DFT results

crystal, space group, system, method, energy relative to the unstrained cell [meV/atom], "mean in-plane stress, positive in tension [GPa]"
Fe3CoMn3, Cm, "(100)-plane biaxial strain: +1%, cell clamped out of plane", MACE-MPA-0 (machine-learned potential), 1.787, 2.481